According to r²SCAN+U, the (110) surface of NiV2O6 in C2/c (ending in O (out of VO2) over VO (out of VO2) and O) has an outward displacement of the outermost O atoms relative to the slab centre of -0.09 Å.